compound & symmetry & system & theory & remark & result \\
\hline
Cl* + Si3H8* → HCl* + SiH3SiH2SiH2* on Si-terminated tetragonal WSi2(112) & - & - & RPBE//rev-vdW-DF2 & - & energy barrier measured from the isolated adsorbed reactants 1.65 eV \\
indium gallium oxide (amorphous, 3 In per 1 Ga) & - & O atom (neighbours Ga at 1.92 Å (which has 4 O), Ga at 1.92 Å (3 O), In at 2.39 Å (7 O), In at 2.44 Å (6 O); 3.07 Å from the defect) at an O vacancy (charge +1; the missing O was bonded to 2 In and 1 Ga; nearest metals Ga at 1.8 Å, In at 2.5 Å, In at 2.6 Å, Ga at 2.9 Å and In at 3.6 Å) & LAK on r2SCAN geometries & a learned potential made the glass; it may ionize in a larger cell; this form is never the stable one in HSE06 & site-projected s spin magnetisation (PAW sphere) 0.005 electrons; p spin population ρ_p inside the atom's PAW sphere 0.055 electrons \\
Mo & Im-3m & in uniaxial strain normal to (100), lateral lattice held & DFT (r2SCAN) & - & small-strain longitudinal modulus 487 GPa \\
SiClI3(ads) on NiSi(111) with Ni/Si termination & - & - & optB88-vdW//rev-vdW-DF2 & the same calculation in rev-vdW-DF2 missed its lab check & ΔE_ads (negative for stable adsorption) -0.87 eV; formation energy relative to HCl(g), SiH4(g), HI(g) and H2(g) -3.71 eV \\
N impurity at the (10-11) symmetric tilt boundary with [1-210] tilt axis in hexagonal close-packed Ru & - & areal solute density 1/0.66 nm⁻² & RPBE & only its sign in r2SCAN was checked against measurements & change in Griffith work of interfacial separation per solute atom (Rice-Wang, negative if embrittling), solute at the energetically preferred site on either fracture surface -2.21 eV \\
α-quartz silicon dioxide & - & nitrogen–nitrogen defect pair (N(O)–N(O)), charge +1, spin 1/2, about C1 symmetry, nucleus: O with 2 Si at 1.59 to 1.63 Å, 2.74 Å from the atom with the most spin & DD-PBE0 on HSE06 geometries & - & a_iso(¹⁷O) -5.40 MHz; anisotropic ¹⁷O hyperfine coupling constant b (A∥ = a + 2b) -1.91 MHz; C_Q(¹⁷O) -5.50 MHz; site spin magnetisation (Voronoi-cell integration) 0.009 electrons \\
bare CoSi2(111), ending in a Si-Co-Si trilayer & - & F atom (bonded to Ti; F-Ti 1.76 Å) of intact adsorbed TiF4, coverage 0.91 per nm² & PBEsol ΔSCF on r2SCAN+rVV10 geometries & not checked against measurements & F 1s CLS vs. Ti-bonded F in gas-phase TiF4 (WF of the adsorbate-free surface added) -3.06 eV \\
amorphous In-Ga-Zn oxide (In:Ga:Zn = 1:3:6) & - & O atom (of those within 4 Å) whose 1s level changes most at an O vacancy holding one H (charge +1) & DFT (r2SCAN) & such values missed their lab check; a learned potential made the glass; some sites include a lasting rearrangement of the glass & average magnitude of C_Q = e²qQ/h for ¹⁷O across 12 sites 3.98 MHz; 12-site minimum of the magnitude of C_Q = eQV_zz/h for O-17 1.82 MHz; maximum magnitude of the ¹⁷O quadrupolar coupling constant C_Q over 12 sites 5.84 MHz; 1σ dispersion in the magnitude of C_Q (e²qQ/h) for ¹⁷O over 12 sites 1.31 MHz \\
cubic Al3Sc (scandium trialuminide) & Pm-3m, No. 221 & Co in solid solution, element-rich limits at μ_i = μ_i(pure element) or where a vacancy formation energy reaches zero, other compounds neglected & RPBE on r2SCAN geometries & the same calculation in r2SCAN missed its lab check & activation energy for Al-vacancy-mediated diffusion at equilibrium under Al-rich conditions, referenced to the most stable site 2.73 eV; activation energy for Al-vacancy-mediated diffusion at equilibrium under Sc-rich conditions, referenced to the most stable site 2.15 eV \\
wurtzite Al0.67Sc0.33N(0001) thin-film capacitor with its top and bottom Ir(110) electrodes shorted together & - & 8 cation planes thick, ordered alloy with zigzag chains of the rarer cation, fcc Ir strained to fit the film, abrupt single-domain model, at the interface that the polarization points away from & r2SCAN+rVV10 & not checked against measurements & out-of-plane separation Δz between the film's outermost cations and the electrode's terminating plane 2.42 Å; buckling of the interfacial electrode plane 0.09 Å; electrode Bader charge (half nearest the interface) 1.07 e/nm²; ⟨q_Bader⟩ of the film's outermost N atoms -1.88 e; height of the film's outermost N atom relative to its last cation plane 0.64 Å \\
a-InGaZnO (In:Ga:Zn = 1:1:2) & - & Zn atom (bonded to 5 O; 3.55 Å from the defect) at an O vacancy (charge 0; the missing O was bonded to 2 Ga and 1 Zn; nearest metals Ga at 1.6 Å, Ga at 1.6 Å, Zn at 2.4 Å, Zn at 3.2 Å and Zn at 3.6 Å) & DFT (r2SCAN) & such values missed their lab check; a learned potential made the glass & ⁶⁷Zn quadrupolar coupling constant C_Q 23.6 MHz; η_Q 0.27 \\
InGaZnO4 quenched into the amorphous state at 270 K ps⁻¹ & - & Ga atom (bonded to 4 O; 2.67 Å from the defect) at an O vacancy (charge +2; the missing O was bonded to 1 Ga and 2 Zn; nearest metals Zn at 2.2 Å, Zn at 2.4 Å, Ga at 2.5 Å, Ga at 2.7 Å and Ga at 2.7 Å) & DFT (r2SCAN) & not checked against measurements; a learned potential made the glass; includes a lasting rearrangement of the glass; without the cell's charged background, about 0.2 eV higher per unit of positive charge; with the core hole its sign may differ & initial-state chemical shift of the Ga 1s binding energy from its mean in the defect-free film -0.05 eV; initial-state ΔBE(Ga 1s) vs. the same atom without the defect -0.17 eV \\
polar orthorhombic (Pca21) HfO2 with Gd on 12.5% of the cation sites, Ti on 6.25% of the cation sites and compensating vacancies on 3.12% of the O sites & - & stress-free, one quasi-random Hf26Gd4Ti2O62 cell, single domain, axis 1 the long one and 3 along the polarization as counted from fluorite & DFT (PBEsol) & not checked against measurements; the polar phase is strongly distorted & d33 -1.2 pm/V; d31 -1.0 pm/V; d32 -0.7 pm/V; d15 0.7 pm/V; d24 9.5 pm/V; d33,f (clamped film, along c) -1.72 pm/V \\
TaN & P-6m2 & Ti on Ta's site & DFT (r2SCAN) & not checked against measurements & solution energy of Ti relative to bulk Ti and bulk Ta -0.75 eV \\
H abstraction from NH3* forming NH2* and H* on Ir(111) functionalized with 3.1 acac per nm² & - & 1.61 nm² cell, acac: acetylacetonate & harmonic transition-state theory on rev-vdW-DF2 & this method missed its lab check on clean surfaces' barriers; the layer rearranges into a lower form than its reference; the layer has a lower arrangement that the search missed; the search may have missed a lower arrangement of the layer & base-10 logarithm of the per-site reverse rate constant in s⁻¹ at 300 °C and unit coverages 9.8 \\
reaction Ni(CH2CHCH2)(Cp)* → Ni(cyclo[CCHCHCHCH])(CH2CHCH2)* + H* on Al/Ni-terminated NiAl(110) precovered with 2.1 CH2CHCH2 per nm² & - & slab area 0.94 × 10⁻¹⁴ cm² per cell & harmonic transition-state theory on RPBE//rev-vdW-DF2 & may be too fast, as any rise to the separated fragments isn't counted; the reactant is unbound in this method, so this means little & log10 of the forward rate coefficient in s⁻¹ at 200 °C -1.2; log10 of the forward rate coefficient in s⁻¹ at 300 °C 1.2; log10 of the forward rate coefficient in s⁻¹ at 400 °C 3.0 \\
gaseous Zr(NH2)2(NMe2)2 & - & name: diamidobis(dimethylamido)zirconium & ωB97X-D3(BJ) & - & distance from the Zr centre to the nearest ligand N atom 2.039 Å; longest Zr(center)–N(ligand) distance 2.060 Å; smallest angle subtended at zirconium by two bonded nitrogen atoms 107 deg; ∠(N–Zr–N)_max 112 deg \\
pre-fluorinated monoclinic ZrO2(-111) (rearranged, F-bearing) that has lost 2.3 O/nm² and gained 2 F in place of each lost atom & - & removal of one surface atom as ZrF4(g), periodic surface cell, 1.33 nm² in area & rev-vdW-DF2//r2SCAN+rVV10 & not checked against measurements; a rebuilt layer, which a real surface needn't reach; an upper bound & ΔE_removal at the most favorable site found, with any ligands drawn from the surface 2.04 eV \\
clean Ge0.875Sn0.125(001)-(2×1) surface of a layer commensurate with the germanium lattice (−1.9% in-plane strain) & - & reaction AsH3(g) → AsH2* + H* (dissociative adsorption) at the two atoms of one dimer (bare Ge and bare Ge), slab model with a 2.56 nm² lateral cell & rev-vdW-DF2//r2SCAN+rVV10 & not checked against measurements; one random arrangement of the alloy & binding energy before reaction (negative if bound) -0.59 eV; reaction energy ΔE, separated reactants → product -1.35 eV \\
neutral He atom interacting with a neutral Tl atom in vacuum & - & most stable electronic state found & scalar-relativistic r2SCAN & - & highest occupied orbital eigenvalue ε_H at 0.1 Å -5.42 eV; highest occupied orbital eigenvalue ε_H at 0.125 Å -5.38 eV; highest occupied orbital eigenvalue ε_H at 0.15 Å -5.35 eV; highest occupied orbital eigenvalue ε_H at 0.2 Å -5.32 eV; highest occupied orbital eigenvalue ε_H at 0.25 Å -5.28 eV; highest occupied orbital eigenvalue ε_H at 0.3 Å -5.21 eV \\
interstitial hydrogen near the 4H-SiC(0001)/Al2O3 interface & - & 5.2 Å into the 4H-SiC from interface 1, the Si face, (0001), of 4H-SiC against Al2O3, bonded to 1 C + 1 Si at charge +1, bonded to 4 Si at charge -1 & hybrid DFT (HSE06) & one site in one model; a metastable level; this method missed its lab check & trap energy E_T − E_V for the 0/-1 transition, with respect to the a-Al2O3 valence band 2.62 eV; E_c − E(0/-1), amorphous Al2O3 2.82 eV \\
monoclinic hafnia & - & carbon–vacancy defect pair (C(O)–V(O)), charge +1, spin 1/2, on the O site with 4 Hf at a mean 2.20 Å and the O site with 3 Hf at a mean 2.08 Å, about C1 symmetry, nucleus: Hf with 6 O at 2.05 to 2.23 Å and 1 C at 2.34 Å, 2.34 Å from the atom with the most spin & r2SCAN on HSE06 geometries & this charge is never the stable one; the isotropic part lacks core polarization & ¹⁷⁷Hf isotropic hyperfine parameter a_iso 77.2 MHz; ¹⁷⁷Hf anisotropic hyperfine parameter b (A∥ = a + 2b) 12.1 MHz \\
monoclinic Li2Ta3N5 & C2/m, No. 12 & r2SCAN-relaxed structure, b < c < a & LAK + Boltzmann transport with a constant mean free path & not checked against measurements & orbital magnetoresistance with the field perpendicular to the current (three-axis average, field × mean free path = 100 T nm) 2.0 %; orbital magnetoresistance with the field perpendicular to the current (three-axis average, field × mean free path = 1000 T nm) 51 %; orbital LMR at B × MFP = 100 T nm (mean of three axes) 0.66 %; orbital LMR at B × MFP = 1000 T nm (mean of three axes) 12 % \\
neutral Ca atom interacting with a neutral Ge atom in vacuum & - & ΔE = E_pair − ΣE_atom, lowest electronic state identified & scalar-relativistic Hartree-Fock & not checked against measurements & two-body interaction energy at 1.1 Å separation 75.11 eV; two-body interaction energy at 1.2 Å separation 50.73 eV; two-body interaction energy at 1.3 Å separation 34.70 eV; two-body interaction energy at 1.4 Å separation 24.21 eV; two-body interaction energy at 1.5 Å separation 17.28 eV; two-body interaction energy at 1.6 Å separation 12.62 eV \\